DFT results

Calculations on the gas-phase reaction MgF2 + NH3 → MgF(NH2) + HF with PBE0-D3(BJ) (remark: not checked against measurements) yield a heat of reaction at 298 K (ΔH, negative if exothermic) of 112.0 kJ/mol and a ΔrS(298 K, 1 bar) of 12 J/(mol K).
Calculations on bis(diethylamino)silane adsorbed on a full inhibitor layer of (dimethylamino)trimethylsilane (bound by SiMe3(NMe2) + H* → SiC3H9* + C2H7N; 0.7 per nm²) on methylated amorphous SiO2 with 2.8 Si-CH3/nm² and 1.4 OH/nm² (model of SiOCH) (1.45 nm² cell) with rev-vdW-DF2//r2SCAN+rVV10 (remark: not checked against measurements; one patch of a glass that a learned potential made; the slab may have a lower form) yield a non-dissociative adsorption energy (negative if bound) of -0.72 eV.